the reaction CH3NCH2* → CH2NCH2* + H* on Ir(111)
functional: harmonic transition-state theory on rev-vdW-DF2
remark: this method missed its lab check on barriers
log10 kf(200 °C) in s⁻¹: 5.3
log10 kf(300 °C) in s⁻¹: 6.7
log10 kf(400 °C) in s⁻¹: 7.6
log10 of the reverse reaction rate per site in s⁻¹ at unit coverages and 300 °C: 6.7
common logarithm of the reaction probability per molecule striking the surface from the gas at 300 °C: 0.0

scandium aluminum germanide (ScAlGe) (space group Cmcm, no. 63), r2SCAN-relaxed structure, a < c < b
functional: r2SCAN meta-GGA
⟨vF⟩: 6.61 ×10⁵ m/s